Calculated properties

## GeSi5 (Cm), P substituting for Si (site 1 of 10), 1 in 30
DFT (r2SCAN) results
lattice constant a: 10.70 Å
lattice constant b: 3.894 Å
lattice constant c: 12.64 Å
mean distance from the doped site to its 4 nearest neighbours: 2.349 Å
change in volume per atom: -0.442 %

## hexagonal Ti5Ge3 (P6_3/mcm), neutral H in an interstitial position (H_i), 32-site supercell
DFT (PBE) results
largest shift of a host atom: 0.010 Å

## monoclinic ordered Sb2Se1.5Te1.5 (Pm), sheet, layer count 1
HSE06@PBE results
calculated smallest direct gap: 1.286 eV

## monoclinic NbVO5(010) surface (Cm), film thickness 9.3 Å
DFT (PBE) results
electron affinity: 5.00 eV

## LuYAl2O6 (Imm2)
HSE06@PBE results
calculated widest gap near the Fermi level: 6.348 eV
calculated gap between filled and empty levels: 6.348 eV

## trigonal NbSeTe (P3m1), neutral Se self-interstitial (Se_i), supercell size: 36 atoms, reference: pure elements
PET-OMAD-S (machine-learned potential) results
remark: doubtful: it includes the strain energy of another functional's geometry
formation energy: 1.39 eV

## orthorhombic TiGaSb (Fdd2)
MACE-MPA-0 (machine-learned potential) results
shear modulus (Hill average): 44.20 GPa
Young's modulus (Hill average): 113.6 GPa

## orthorhombic ordered InSe0.5S0.5 (Pmn2_1)
DFT (PBEsol) results
mean electronic relative permittivity: 12.15
long-wavelength refractive index (mean over directions): 3.486